{"compound": "ScInSeS", "space_group": "R3m", "method": "r2SCAN", "electron band mass [m₀]": 0.54}
{"compound": "Rb2LaScS4", "space_group": "P2/m, #10", "method": "r²SCAN+rVV10", "electron band mass [m₀]": 0.77}
{"compound": "LaEuAl3O7", "space_group": "P21", "method": "r2SCAN", "electron band mass [m₀]": 0.52}
{"compound": "Sr2CoCmO6", "space_group": "P-1, #2", "method": "r²SCAN+U", "electron band mass [m₀]": 0.55}
{"compound": "Cu2MnGeS4", "space_group": "I-42m, #121", "method": "r2SCAN", "electron band mass [m₀]": 0.51}
{"compound": "Tl4PuSe4", "space_group": "C2/m", "method": "r²SCAN+rVV10", "electron band mass [m₀]": 6.70}
{"compound": "CaMgSi", "space_group": "Pnma", "method": "r2SCAN", "electron band mass [m₀]": 0.50}
{"compound": "Pb3Se2S", "space_group": "Immm", "method": "r²SCAN+rVV10", "electron band mass [m₀]": 0.17}
{"compound": "ZnGaON", "space_group": "Pmc2_1, #26", "method": "r2SCAN", "electron band mass [m₀]": 0.19}
{"compound": "Cs3CdI5", "space_group": "Pnma", "method": "r²SCAN+rVV10", "electron band mass [m₀]": 0.52}
{"compound": "BiCuF6", "space_group": "C2/m, #12", "method": "r²SCAN+rVV10", "electron band mass [m₀]": 10.00}
{"compound": "Cs8Bi2Te", "space_group": "Immm, #71", "method": "r²SCAN+rVV10", "electron band mass [m₀]": 0.26}
{"compound": "AcH(CN2)", "space_group": "P2_1/m, #11", "method": "r2SCAN", "electron band mass [m₀]": 1.10}
{"compound": "C14H16O8S", "space_group": "P21", "method": "r²SCAN+rVV10", "electron band mass [m₀]": 4.20}
{"compound": "AuIrF6", "space_group": "P-1", "method": "r²SCAN+rVV10", "electron band mass [m₀]": 4.90}
{"compound": "Mg3N2", "space_group": "R-3c, #167", "method": "r2SCAN", "electron band mass [m₀]": 0.21}